ReCoGe in P-62m, No. 189, fixed MnCoGe cell
functional: GGA-PBEsol
average DOS within approximately ±0.2 eV of the Fermi level: 1.086 states/eV per atom
degree of spin polarisation around EF: -11.48 %
elastic constant C11: 344.8 GPa
elastic constant C12: 200.6 GPa
elastic constant C13: 311.2 GPa
elastic constant C33: 339.1 GPa

Mg2Sc2Co in I4/mmm
functional: PBEsol+DMFT
largest screened d-shell local moment in the paramagnetic phase: 0.411 Bohr magnetons
largest instantaneous d-shell magnetic moment: 1.450 Bohr magnetons
mass enhancement factor: 1.349

SbInSeTe2 in R3m, No. 160
functional: r2SCAN+D3(BJ)
crystal density: 6.298 g/cm^3
average nearest-neighbor distance: 2.921 angstrom
lattice parameter along the a axis: 4.182 angstrom
lattice constant c: 29.80 angstrom
average In-site bond length (6 nearest neighbors): 2.909 angstrom

RuCu3Al3 in R3m, No. 160, +2% [11-20] uniaxial strain
functional: GGA-PBEsol
average DOS within approximately ±0.2 eV of the Fermi level: 0.536 states/eV per atom
strain-induced change in total energy: 1.483 meV per atom
uniaxial stress σ (positive in tension): 1.824 GPa

Hg4SSe2Te in Pmm2, No. 25, P = 2 GPa
functional: r²SCAN
average volume per atom: 29.0 Å³/atom

RhPtNiGa in F-43m, No. 216, +2.25% (110) biaxial strain, out-of-plane dimension fixed
functional: GGA-PBEsol
orbital moment m_orb of the most strongly magnetic element: 0.050 Bohr magnetons
strain-induced change in total energy: 19.40 meV per atom
average in-plane stress (σxx + σyy)/2 (tensile > 0): 10.13 GPa

AgCu2Al3In in Amm2
functional: HSEsol
average volume per atom: 15.8 Å³/atom

ZrCrW in P-4m2
functional: PET-OMat-S (machine-learned potential)
formation energy: -0.06 eV/atom